First-principles data

Crystal & Space group & Method & Result \\
\hline
NaBaFe$_2$F$_9$ & P2$_1$/c & r2SCAN+U & stiffness matrix element C$_{44}$ 19.6 GPa; stiffness matrix element C$_{55}$ 15.9 GPa; stiffness matrix element C$_{66}$ 24.8 GPa; stiffness matrix element C$_{15}$ 1.7 GPa; stiffness matrix element C$_{25}$ -0.6 GPa; stiffness matrix element C$_{35}$ 4.1 GPa \\
Y$_2$Rh$_4$GaGe$_3$ & P-4m2 & r2SCAN & volume per atom 17.5 Å^3/atom \\
MoCoGe & Pnma & r2SCAN & number of electrons in occupied 4d states per Mo atom 5.4; centre of gravity of the occupied Mo 4d states with respect to the Fermi energy -2.76 eV; number of electrons in occupied 3d states per Co atom 7.9; centre of gravity of the occupied Co 3d states with respect to the Fermi energy -2.09 eV; number of electrons in occupied 4s states per Ge atom 1.3; centre of gravity of the occupied Ge 4s states with respect to the Fermi energy -10.16 eV \\
CaGaAlSe4 & P4/nbm & r2SCAN+rVV10 & hull distance 13 meV atom⁻¹; cohesive energy 4.10 eV per atom; calculated density 4.34 g/cc \\